DFT results

r2SCAN+SOC predicts that hole carriers in Cs2CdFe(CN)6 (Fm-3m, cubic) (remark: The holes are so heavy that they may hop rather than move in bands, which the calculation assumes) has a thermopower S with 1e+18 carriers/cm³ at 300 K of 752 μV K⁻¹, a thermopower S with 1e+19 carriers/cm³ at 300 K of 554 μV K⁻¹, a thermopower S with 1e+20 carriers/cm³ at 300 K of 355 μV K⁻¹ and a thermopower S with 1e+21 carriers/cm³ at 300 K of 159 μV K⁻¹.
r2SCAN+SOC predicts that holes in HgVO3 (P-1) has a thermopower S with 1e+18 carriers/cm³ at 300 K of 600 μV K⁻¹, a thermopower S with 1e+19 carriers/cm³ at 300 K of 402 μV K⁻¹, a thermopower S with 1e+20 carriers/cm³ at 300 K of 204 μV K⁻¹ and a thermopower S with 1e+21 carriers/cm³ at 300 K of 43 μV K⁻¹.
HSE06+SOC predicts that holes in rhombohedral Bi (R-3m) has a thermopower S with 1e+18 carriers/cm³ at 300 K of -74 μV K⁻¹, a thermopower S with 1e+19 carriers/cm³ at 300 K of -35 μV K⁻¹, a thermopower S with 1e+20 carriers/cm³ at 300 K of 151 μV K⁻¹ and a thermopower S with 1e+21 carriers/cm³ at 300 K of 73 μV K⁻¹.
HSE06+SOC gives holes in Sr3W2O9 (R-3c) a thermopower S with 1e+18 carriers/cm³ at 300 K of 620 μV K⁻¹, a thermopower S with 1e+19 carriers/cm³ at 300 K of 422 μV K⁻¹, a thermopower S with 1e+20 carriers/cm³ at 300 K of 232 μV K⁻¹ and a thermopower S with 1e+21 carriers/cm³ at 300 K of 68 μV K⁻¹.
r2SCAN+SOC gives negative charge carriers (e⁻) in double perovskite LiLa2TaO6 a thermopower S with 1e+18 carriers/cm³ at 300 K of -659 μV K⁻¹, a thermopower S with 1e+19 carriers/cm³ at 300 K of -461 μV K⁻¹, a thermopower S with 1e+20 carriers/cm³ at 300 K of -270 μV K⁻¹ and a thermopower S with 1e+21 carriers/cm³ at 300 K of -111 μV K⁻¹.
r2SCAN+SOC gives electrons in AgNbO3 (Cmcm) a thermopower S with 1e+18 carriers/cm³ at 300 K of -492 μV K⁻¹, a thermopower S with 1e+19 carriers/cm³ at 300 K of -301 μV K⁻¹, a thermopower S with 1e+20 carriers/cm³ at 300 K of -155 μV K⁻¹ and a thermopower S with 1e+21 carriers/cm³ at 300 K of -63 μV K⁻¹.
r2SCAN+SOC gives electrons in AgAlTeS (Cc) a thermopower S with 1e+18 carriers/cm³ at 300 K of -280 μV K⁻¹, a thermopower S with 1e+19 carriers/cm³ at 300 K of -111 μV K⁻¹ and a thermopower S with 1e+20 carriers/cm³ at 300 K of -29 μV K⁻¹.
r2SCAN+SOC gives negative charge carriers (e⁻) in SrGa2SiO6 (C2/c, monoclinic) a thermopower S with 1e+18 carriers/cm³ at 300 K of -386 μV K⁻¹, a thermopower S with 1e+19 carriers/cm³ at 300 K of -197 μV K⁻¹ and a thermopower S with 1e+20 carriers/cm³ at 300 K of -61 μV K⁻¹.
r2SCAN+SOC predicts that negative charge carriers (e⁻) in BaPt(SO4)2 (C2/m, monoclinic) has a thermopower S with 1e+18 carriers/cm³ at 300 K of -733 μV K⁻¹, a thermopower S with 1e+19 carriers/cm³ at 300 K of -534 μV K⁻¹, a thermopower S with 1e+20 carriers/cm³ at 300 K of -335 μV K⁻¹ and a thermopower S with 1e+21 carriers/cm³ at 300 K of -125 μV K⁻¹.
r2SCAN+SOC gives negative charge carriers (e⁻) in vacancy-ordered double perovskite rubidium hexabromotellurate (Fm-3m, cubic) a thermopower S with 1e+18 carriers/cm³ at 300 K of -502 μV K⁻¹, a thermopower S with 1e+19 carriers/cm³ at 300 K of -306 μV K⁻¹, a thermopower S with 1e+20 carriers/cm³ at 300 K of -131 μV K⁻¹ and a thermopower S with 1e+21 carriers/cm³ at 300 K of -33 μV K⁻¹.
HSE06+SOC gives negative charge carriers (e⁻) in lithium tantalate (P2_13, cubic) a thermopower S with 1e+18 carriers/cm³ at 300 K of -701 μV K⁻¹, a thermopower S with 1e+19 carriers/cm³ at 300 K of -503 μV K⁻¹, a thermopower S with 1e+20 carriers/cm³ at 300 K of -307 μV K⁻¹ and a thermopower S with 1e+21 carriers/cm³ at 300 K of -129 μV K⁻¹.
r2SCAN+SOC predicts that holes in MgZn2TeO6 (C2/c) has a thermopower S with 1e+18 carriers/cm³ at 300 K of 776 μV K⁻¹, a thermopower S with 1e+19 carriers/cm³ at 300 K of 578 μV K⁻¹, a thermopower S with 1e+20 carriers/cm³ at 300 K of 380 μV K⁻¹ and a thermopower S with 1e+21 carriers/cm³ at 300 K of 183 μV K⁻¹.